Computed values

Calculations on CrF6GaIn [C2] with HISS (remark: doubtful) yield an orientationally averaged effective hole mass (harmonic average) of 5.338 m₀. With PET-MAD-S 1.6 (machine-learned potential), we obtain for Mo2Ta2W3 [R-3m] a bulk elastic modulus of 200 GPa.